Calculated properties

We ran SOGGA11 on magnesium zinc vanadium oxide (Mg₂ZnV₂O₈) [C2/m] and found that its hole conductivity effective mass (directional harmonic mean) is 1.821 m0 and its enthalpy of mixing ΔH_mix from the R-3m end members Mg₃V₂O₈ and Zn₃V₂O₈ is -3.595 meV atom⁻¹.

We ran HLE16 on Ag₆AsPO₈ [R3] and found that its hole conductivity effective mass (directional harmonic mean) is 2.042 m0 and its median optical transition energy is 9.759 eV.

When tin chloride (SnCl₂) [C2/m] is calculated with rVV10, the hole conductivity effective mass (directional harmonic mean) is 1.522 m0.

When Ga₆AsP₄Sb [P1] is calculated with PBEsol, the hole conductivity effective mass (directional harmonic mean) is 0.172 m0 and the enthalpy of mixing ΔH_mix from the Cm end members Ga₆P₅Sb and Ga₆As₅Sb is -0.518 meV atom⁻¹.

We ran HSE06 on In₂BeGeN₄ [I-42m] and found that its hole conductivity effective mass (directional harmonic mean) is 0.385 m0.

We ran PBEsol on SrTeO₄ [P2/c] and found that its hole conductivity effective mass (directional harmonic mean) is 2.453 m0.

When TaPtAl intermetallic [F-43m] is calculated with WC, the hole conductivity effective mass (directional harmonic mean) is 0.195 m0.

When a two-dimensional crystal of tin platinum selenide (SnPtSe₄) [C2/m] (3-layer-thick film) is calculated with r²SCAN+rVV10, the hole conductivity effective mass (directional harmonic mean) is 0.366 m0.

We ran PBEsol+U on BiSbO4 [I41/a] and found that its hole conductivity effective mass (directional harmonic mean) is 1.964 m0.

When H8N2ClF [F-43m] is calculated with PBEsol, the hole conductivity effective mass (directional harmonic mean) is 1.661 m0 and the highest Gamma-point phonon wavenumber of the calculated cell is 3088 cm⁻¹.

We ran rev-vdW-DF2 on GaIn₃TeSe₂S [Pm] and found that its hole conductivity effective mass (directional harmonic mean) is 0.133 m0, its Voigt–Reuss–Hill shear modulus is 14.19 GPa, its Hill Young's modulus EH is 35.80 GPa, its highest Gamma-point phonon wavenumber of the calculated cell is 290.1 cm⁻¹, its enthalpy of mixing ΔH_mix from the Pm end members In₄TeSe₂S and Ga₄TeSe₂S is -0.321 meV atom⁻¹ and its νH is 0.261.

We ran PBEsol on Al₃Zn₃AsP₂S₃ [Cm] and found that its hole conductivity effective mass (directional harmonic mean) is 0.331 m0, its Voigt–Reuss–Hill shear modulus is 39.22 GPa, its Hill Young's modulus EH is 100.9 GPa, its highest Gamma-point phonon wavenumber of the calculated cell is 454.5 cm⁻¹, its enthalpy of mixing ΔH_mix from the R3m end members ZnAlAsS and ZnAlPS is 0.184 meV atom⁻¹ and its νH is 0.286.

We ran r2SCAN on Fr₂Sb₂As [Fmmm] and found that its hole conductivity effective mass (directional harmonic mean) is 0.518 m0 and its enthalpy of mixing ΔH_mix from the Fmmm end members Fr₂Sb₃ and Fr₂As₃ is 18.72 meV atom⁻¹.

When Pt₂Te₂Se₃S₅ [P1] is calculated with r²SCAN+rVV10 (remark: doubtful: the gap is so narrow that the bands may be inverted), the hole conductivity effective mass (directional harmonic mean) is 0.689 m0.

We ran HSEsol on LaHS₂ [P2₁/m] (remark: doubtful) and found that its hole conductivity effective mass (directional harmonic mean) is 0.650 m0.

When β-NaS [P6₃/mmc] is calculated with r2SCAN, the hole conductivity effective mass (directional harmonic mean) is 1.041 m0.

When Cd₃Mg₂Se₂Te₃ [Imm2] is calculated with PBEsol, the hole conductivity effective mass (directional harmonic mean) is 0.272 m0, the Voigt–Reuss–Hill shear modulus is 13.52 GPa, the Hill Young's modulus EH is 36.70 GPa, the νH is 0.357 and the polycrystalline longitudinal sound velocity is 3.511 km/s.

We ran rev-vdW-DF2 on a two-dimensional crystal of berndtite (SnS₂) [P-3m1] (5-layer-thick film) and found that its hole conductivity effective mass (directional harmonic mean) is 2.001 m0.

We ran r²SCAN+rVV10 on a sheet of InPbClI2 [Cmcm] (2 layers) and found that its hole conductivity effective mass (directional harmonic mean) is 3.014 m0.

When ordered Cd₀.₆Hg₀.₄S [Imm2] is calculated with HLE17, the hole conductivity effective mass (directional harmonic mean) is 0.404 m0.

When ThOHCl [R-3m] is calculated with r2SCAN, the hole conductivity effective mass (directional harmonic mean) is 0.938 m0.

We ran HSE06 on Li₄Ge₂S₅O [Cm] and found that its hole conductivity effective mass (directional harmonic mean) is 0.849 m0 and its enthalpy of mixing ΔH_mix from the Imm2 end members Li₂GeO₃ and Li₂GeS₃ is 91.02 meV atom⁻¹.

We ran PBEsol on ZrTiSi2O8 [I-4] (remark: doubtful: it relaxed to a cell whose proportions differ from the given one's by over 8%) and found that its hole conductivity effective mass (directional harmonic mean) is 1.417 m0 and its enthalpy of mixing ΔH_mix from the I41/a end members ZrSiO₄ and TiSiO₄ is 17.32 meV atom⁻¹.

We ran HISS+SOC on In3GaSbAs3 [Pm] and found that its hole conductivity effective mass (directional harmonic mean) is 0.119 m0.